Calculated properties

## BiPaPuO6 in C2/m
HSE06 results
largest atomic magnetic moment: 3.65 Bohr magnetons
magnetic polarization J: 0.00 T
FM stabilisation energy against the most favourable competing order: -8 meV per magnetic atom

## Li$_{3}$CaCuTe$_{3}$ in P2$_{1}$/m
r²SCAN+rVV10 results
compression modulus: 38 GPa

## RuIrSn$_{6}$ in P4/n
r²SCAN results
net spin moment: 0.00 μB per atom

## NbMnC in P4/nmm
r²SCAN results
formation energy: -0.44 eV/atom

## Li$_{7}$CdMn$_{6}$S$_{7}$Br$_{7}$ in P3
r²SCAN+U+rVV10 results
compression modulus: 39 GPa

## TiSn3O5 in I4/mmm
r²SCAN+rVV10 results
mass density: 5.33 g/cm^3
E$_{compound}$ − E$_{competing}$ phases: 266 meV/atom
E$_{coh}$: 5.12 eV/atom

## Y$_{9}$C in P6$_{3}$/mmc
r²SCAN results
remark: the magnetic order is undecided
largest atomic magnetic moment: 0.34 Bohr magnetons
FM stabilisation energy against the most favourable competing order: 0.0 meV per magnetic atom

## HgCoS2 in R3m
r²SCAN results
compression modulus: 62 GPa

## ScSbS3 in Pnma
r²SCAN+rVV10 results
mass density: 3.98 g/cm^3
E$_{compound}$ − E$_{competing}$ phases: 39 meV/atom
E$_{coh}$: 4.48 eV/atom

## Cu5AgP2 in R3m
r²SCAN+rVV10 results
mass density: 7.03 g/cm^3
E$_{compound}$ − E$_{competing}$ phases: 164 meV/atom
E$_{coh}$: 3.79 eV/atom
density of states at the Fermi level: 0.43 per eV per atom

## La$_{5}$PbGe$_{2}$O in I4/mcm
r²SCAN results
mass density: 6.73 g/cm^3
E$_{compound}$ − E$_{competing}$ phases: -22 meV/atom
E$_{coh}$: 5.11 eV/atom
density of states at the Fermi level: 0.61 per eV per atom

## Hg$_{4}$SiO$_{4}$ in C2/c
r²SCAN+rVV10 results
formation energy: -1.20 eV/atom

## Li2BeCl4 in I-42m
r²SCAN results
compression modulus: 19 GPa

## MnGeS$_{3}$ in C2/c
r²SCAN+rVV10 results
mass density: 3.66 g/cm^3
E$_{compound}$ − E$_{competing}$ phases: 58 meV/atom
E$_{coh}$: 3.99 eV/atom

## Mg$_{3}$In$_{4}$Te$_{9}$(42$\bar{3}$) surface in C2
r²SCAN+rVV10 results
E$_{surf}$: 0.49 J/m²

## CaFe$_{8}$As$_{24}$ in Pm$\bar{3}$
r²SCAN results
shear modulus of elasticity: 79 GPa
Young's modulus of elasticity: 191 GPa